First-principles data

[MACE-MPA-0+D3(BJ) (machine-learned potential)] Ga3Al2NP4 (C2): ΔHf = -0.52 eV atom⁻¹